Q: What does DFT (PBEsol) give for ScAlN2 (space group P3m1)?
A: The lowest zone-center optical phonon frequency (negative if imaginary) is 207.2 cm⁻¹, the Tr(κ_L)/3 at 300 K is 69.16 W m-1 K-1, the phonon thermal conductivity perpendicular to the c-axis at 300 K is 75.08 W m-1 K-1, the lattice thermal conductivity κ_L along c at 300 K is 57.30 W m-1 K-1 and the κ_l,avg (300 K, no isotope scattering) is 69.19 W m-1 K-1.

Task: estimate the SevenNet-l3i5 (machine-learned potential) result for La3ZrO (space group Pm-3m).
Answer: lowest zone-center optical phonon frequency (negative if imaginary) 45.87 cm⁻¹

Task: estimate the DFT (r2SCAN) result for Y2Ti3MnAl4C2 (space group Fmmm) (remark: not the ground state).
Answer: lowest zone-center optical phonon frequency (negative if imaginary) 94.76 cm⁻¹

Task: estimate the HSE06+D3 result for CdI2-type vanadium diiodide.
Answer: lowest zone-center optical phonon frequency (negative if imaginary) 88.06 cm⁻¹

Q: What does hybrid DFT (HSE06) give for HHgOF (space group Pnma) (remark: doubtful: two programs disagree under PBEsol)?
A: The lowest zone-center optical phonon frequency (negative if imaginary) is -107.3 cm⁻¹.

Q: What does DFT-LDA give for alpha-copper gallium oxide?
A: The lowest zone-center optical phonon frequency (negative if imaginary) is 131.7 cm⁻¹.

Q: What does GFN1-xTB (tight binding) give for Ga3AlN4 (space group I-42m) (-4.5% uniaxial strain along [001])?
A: The lowest zone-center optical phonon frequency (negative if imaginary) is 126.3 cm⁻¹.

Q: What does DFT (PBEsol) give for TiAgGa2 (space group P4/mmm) (lattice parameters set to ZrAgGa2 values)?
A: The lowest zone-center optical phonon frequency (negative if imaginary) is 88.98 cm⁻¹.

Q: What does DFT (PBEsol) give for fergusonite lutetium niobate (+2% isotropic strain within the (001) plane)?
A: The lowest zone-center optical phonon frequency (negative if imaginary) is 99.79 cm⁻¹.

Q: What does AM05 give for Al2AsSb (space group P4/nmm)?
A: The lowest zone-center optical phonon frequency (negative if imaginary) is 50.36 cm⁻¹.

Task: estimate the DFT (r2SCAN) result for CsAcSe2 (space group P63/mmc) (-0.8% isotropic strain within the (11-20) plane).
Answer: lowest zone-center optical phonon frequency (negative if imaginary) 26.32 cm⁻¹, mean clamped-ion dielectric constant 4.491 and n_∞ (orientational average) 2.119

Q: What does DFT (PBEsol) give for AgSn2 (space group Fm-3m) (-1.6% isotropic strain within the (111) plane)?
A: The lowest zone-center optical phonon frequency (negative if imaginary) is 86.25 cm⁻¹.

Q: What does optB88-vdW give for PtNiS4 (space group C2/m)?
A: The lowest zone-center optical phonon frequency (negative if imaginary) is 138.9 cm⁻¹.

Q: What does PET-MAD-S 1.6 (machine-learned potential) give for HfRh4Zn2Ga (space group P4/mmm)?
A: The lowest zone-center optical phonon frequency (negative if imaginary) is 106.5 cm⁻¹.

Task: estimate the DFT-LDA result for CdI2-type hafnium disulphide.
Answer: lowest zone-center optical phonon frequency (negative if imaginary) 156.6 cm⁻¹

Q: What does DFT (PBEsol) give for CaBi2ZrO6 (space group R-3)?
A: The lowest zone-center optical phonon frequency (negative if imaginary) is 84.12 cm⁻¹, the mean clamped-ion dielectric constant is 5.448, the n_∞ (orientational average) is 2.334 and the refractive index difference n_e − n_o is -0.010.

Q: What does hybrid DFT (HSE06) give for In2Ga3N5 (space group I-4m2) (at 2 GPa)?
A: The lowest zone-center optical phonon frequency (negative if imaginary) is 91.02 cm⁻¹.

Task: estimate the MACE-MPA-0 (machine-learned potential) result for BaPtSn2 (space group R-3m).
Answer: lowest zone-center optical phonon frequency (negative if imaginary) 51.75 cm⁻¹

Q: What does DFT (PBEsol) give for TiV2Ru (space group Immm)?
A: The lowest zone-center optical phonon frequency (negative if imaginary) is 186.7 cm⁻¹, the EPC constant λ is 0.276 and the electron MFP at 300 K is 10.32 nm.

Q: What does PET-OMAD-S (machine-learned potential) give for MgHfN2 (space group I41/amd)?
A: The lowest zone-center optical phonon frequency (negative if imaginary) is 131.8 cm⁻¹.

Task: estimate the DFT (r2SCAN) result for full-Heusler VRu2Si (remark: not the ground state).
Answer: lowest zone-center optical phonon frequency (negative if imaginary) 257.8 cm⁻¹

Q: What does DFT (r2SCAN) give for Pb3S2Se (space group Cmc21) (lattice parameters set to Hg3S2Se values)?
A: The lowest zone-center optical phonon frequency (negative if imaginary) is 17.33 cm⁻¹.

Task: estimate the DFT (PBEsol) result for ScIrCu6 (space group Fm-3m).
Answer: lowest zone-center optical phonon frequency (negative if imaginary) 54.78 cm⁻¹, EPC constant λ 0.332 and electron MFP at 300 K 5.542 nm

Task: estimate the vdW-DF2 result for TaS2 (tantalum(IV) sulfide) (space group R-3m) (applied [11-20]–[1-100] shear of +6.75%).
Answer: lowest zone-center optical phonon frequency (negative if imaginary) 169.8 cm⁻¹